We ran DFT (r2SCAN) on Fr2Na3Br4Cl (space group C2/m, #12) and found that its m_e* is 0.35 m₀.